| compound | symmetry | system | theory | remark | result | measured |
|---|---|---|---|---|---|---|
| trigonal W2Se7 | #143 | - | DD-r²SCANH with spin-orbit coupling | - | DD-r²SCANH Eg(min. direct) − Eg(fundamental) 0.00 eV | - |
| tetragonal Tc2MoSi | #131 | (201) facet | r²SCAN | - | electron work function 4.48 eV | - |
| monoclinic SnSr3I2 | #12 | - | r²SCAN+rVV10 | - | formation energy from the elements -1.34 eV atom⁻¹ | - |
| orthorhombic Cr5C4N | #38 | - | r²SCAN | - | shear modulus 284 GPa; Young's modulus (Y) 677 GPa | - |
| Pb2MnO4 | P42/mbc | - | r²SCAN | - | formation energy from the elements -1.58 eV atom⁻¹ | - |
| monoclinic Ta4Cu2O11 | #15 | temperature: 300 | HSE06 | - | isotropic average of κl at 300 K in the absence of isotopic disorder (HSE06 Boltzmann transport calculation) 2.55 W/m·K; HSE06-BTE ratio of four-phonon to total scattering for heat-conducting modes at T = 300 K 14.2 %; phonon MFP at 50% of cumulative κL at 300 K from the HSE06 Boltzmann transport equation 6.8 nm | - |
| rhombohedral Rh4La3CaO14 | #166 | - | r²SCAN | - | ρ_calc 6.48 g/cm³; ΔE vs. competing phases 19 meV atom⁻¹; cohesive energy Ec 5.54 eV atom⁻¹; total density of states (TDOS) at EF 0.25 per eV per atom | - |
| cubic BiLa4Te3 | #221 | - | r²SCAN | - | average interband ε2 from 800 to 2500 nm 2.4; mean absorption cross section per unit volume of a small sphere in water at wavelengths from 700 to 1350 nm 19.4 μm² per μm³; mean absorption cross section per unit volume of a small sphere in water at wavelengths from 400 to 700 nm 13.9 μm² per μm³ | - |
| tetragonal Sr4SbNSe | #107 | - | HSE06 | - | average volume per atom 29.9 A^3/atom | - |
| rhombohedral Nb3ScO6 | #167 | - | r²SCANh | - | static dielectric constant ε0 14.3 | - |
| orthorhombic ZnCd2S3 | #44 | - | r²SCAN, averaged at 300 K, over all directions | - | mean hole effective mass mh* 0.80 m0 | - |
| tetragonal trifluorosulfonium tetrafluoroborate ((SF3)(BF4)) | #81 | - | HSE06+D3 | - | formation energy from the elements -2.29 eV atom⁻¹ | (SF3)(BF4) (phase not stated): formation enthalpy = -2025 kJ/mol, or -2.332 eV/atom (298 K) |
| Cs2SnCl4 | I4/mmm | - | r²SCAN+rVV10 | - | formation energy from the elements -1.87 eV atom⁻¹ | - |
| hexagonal OsMoB3 | #186 | - | r²SCAN | - | formation energy from the elements -0.27 eV atom⁻¹ | - |
| cubic Tl2GaSnAs3O12 | #198 | - | r²SCAN | - | formation energy from the elements -1.46 eV atom⁻¹ | - |
| trigonal Zr4ScB4C3 | #164 | - | r²SCAN | - | bulk modulus B 216 GPa | - |
| cubic RhNbTa2 | #225 | - | revTPSS | - | ρ_calc 14.15 g/cm³; total density of states (TDOS) at EF 0.52 per eV per atom | - |
| rhombohedral Ge2Te3 | #148 | - | HSE06 | - | calculated energy gap 1.27 eV | - |
| trigonal SnIn5Te6 | #164 | - | vdW-DF-cx | - | formation energy from the elements -0.28 eV atom⁻¹ | - |
| rhombohedral VKCl6 | #148 | (12-32) facet | r²SCAN+rVV10 | - | surface energy 0.21 J m⁻² | - |
| orthorhombic lithium aluminide (LiAl) | #51 | - | r²SCAN | - | ρ_calc 1.75 g/cm³; ΔE vs. competing phases 51 meV atom⁻¹; cohesive energy Ec 2.73 eV atom⁻¹; total density of states (TDOS) at EF 0.19 per eV per atom | LiAl (δ, cubic, Fd-3m): density = 1.725 g/cm³ |
| tetragonal Tc2AcLaO10 | #115 | - | r²SCAN with independent particles and HSE06's gap, where absorption reaches 1 per μm | by direct transitions alone, 0.16 eV above the indirect gap | absorption onset (α = 1 μm⁻¹) 3.10 eV | - |
| cubic GaNiTa | #216 | - | r²SCAN | - | formation energy from the elements -0.39 eV atom⁻¹ | - |
| Zr5N6 | C2/m | - | r²SCAN | - | shear modulus 147 GPa; Young's modulus (Y) 360 GPa | - |